Calculated properties

Compound  Method  Remark  Surface-diffusion hop rate per path, second-lowest-barrier direction, 25 °C [s⁻¹]  Surface-diffusion hop rate per path, second-lowest-barrier direction, 100 °C [s⁻¹]  Surface-diffusion hop rate per path, second-lowest-barrier direction, 250 °C [s⁻¹]  Surface-diffusion hop rate per path, second-lowest-barrier direction, 400 °C [s⁻¹]
single silver adatom on a bare AlN(10-10) surface  transition-state theory on r2SCAN+rVV10  this method missed its lab check on barriers; a lower route may have been missed  56  8400  2.5e+06  5.9e+07